Calculations on the gas-phase reaction Zr(SiCl3)Cl3 → ZrCl3 + SiCl3 with CCSD(T)//PBE0-D3(BJ) (remark: not checked against measurements) yield a bond dissociation enthalpy, ΔH_298 of 239.2 kJ/mol.
With r²SCAN-D4//PBE0-D3(BJ), we obtain for the gas-phase reaction InH3(PMe3) → InH3 + PMe3 (remark: this method missed its lab check) a bond dissociation enthalpy, ΔH_298 of 91.0 kJ/mol.
Calculations on the gas-phase reaction TiCl4(C2H4) → TiCl4 + C2H4 with PBE0-D3(BJ) (remark: not checked against measurements; a ligand is only loosely held) yield a bond dissociation enthalpy, ΔH_298 of 7.2 kJ/mol and a ΔS_rxn at 298 K and 1 bar of 101 J/(mol K).
With ωB97M(2)//PBE0-D3(BJ), we obtain for the gas-phase reaction TaEt2 → TaEt + Et a bond dissociation enthalpy, ΔH_298 of 318.7 kJ/mol.
With ωB97M(2)//PBE0-D3(BJ), we obtain for the gas-phase reaction InHBr2 → InHBr + Br (remark: not checked against measurements) a bond dissociation enthalpy, ΔH_298 of 335.1 kJ/mol.
Calculations on the gas-phase reaction SiCl3(Me-amd) → SiCl3 + Me-amd (Me-amd: N,N'-dimethylacetamidinato) with PBE0-D3(BJ) (remark: not checked against measurements) yield a bond dissociation enthalpy, ΔH_298 of 406.7 kJ/mol and a ΔS_rxn at 298 K and 1 bar of 200 J/(mol K).
Calculations on the gas-phase reaction NbF4(NiPr2) → NbF4 + NiPr2 with CCSD(T)//PBE0-D3(BJ) (remark: not checked against measurements) yield a bond dissociation enthalpy, ΔH_298 of 315.4 kJ/mol.
Calculations on the gas-phase reaction Ga(NMe2)(OiPr)2 → Ga(OiPr)2 + NMe2 with ωB97M-V//PBE0-D3(BJ) (remark: not checked against measurements) yield a bond dissociation enthalpy, ΔH_298 of 304.2 kJ/mol, a G(products) − G(reactants) at 298 K and 1 bar of 249 kJ/mol, a G(products) − G(reactants) at 500 K and 1 bar of 211 kJ/mol and a G(products) − G(reactants) at 700 K and 1 bar of 173 kJ/mol.
With ωB97M-V//PBE0-D3(BJ), we obtain for the gas-phase reaction AsI2 → AsI + I a bond dissociation enthalpy, ΔH_298 of 178.5 kJ/mol, a G(products) − G(reactants) at 298 K and 1 bar of 146 kJ/mol, a G(products) − G(reactants) at 500 K and 1 bar of 122 kJ/mol and a G(products) − G(reactants) at 700 K and 1 bar of 99 kJ/mol.
Calculations on the gas-phase reaction ZnMe(nBu) → ZnMe + nBu with PBE0-D3(BJ) (remark: the same calculation in ωB97M-V missed its lab check) yield a bond dissociation enthalpy, ΔH_298 of 272.0 kJ/mol and a ΔS_rxn at 298 K and 1 bar of 162 J/(mol K).
Calculations on the gas-phase reaction RhCl(cod) → Rh(cod) + Cl (cod: 1,5-cyclooctadiene) with PBE0-D3(BJ) (remark: not checked against measurements) yield a bond dissociation enthalpy, ΔH_298 of 397.4 kJ/mol and a ΔS_rxn at 298 K and 1 bar of 134 J/(mol K).
With r²SCAN-D4//PBE0-D3(BJ), we obtain for the gas-phase reaction GeMe3(Me-amd) → GeMe2(Me-amd) + Me (Me-amd: N,N'-dimethylacetamidinato) a bond dissociation enthalpy, ΔH_298 of 304.6 kJ/mol.